Computed values

Crystal  System  Theory  Remark  per-molecule reaction energy ΔE_r (from the uncoated surface and gaseous reactant, ΔE_r < 0 favorable) [eV]
hydroxylated wurtzite ZnO(0001), with 5.6 bridging OH per nm²  ordered monolayer of the silanetriol C8H20O3Si (O-H* + R-Si(OH)3 → O-Si(OH)2R* + H2O, R = octyl), surface density 3.7 molecules per nm², 2 in each cell  r²SCAN+rVV10 on rev-vdW-DF2 geometries  not checked against measurements; the polar slab has an unscreened field; the silanes aren't cross-linked; protons moved, so the layer isn't quite the equation's product; includes a rearrangement of the surface  -2.17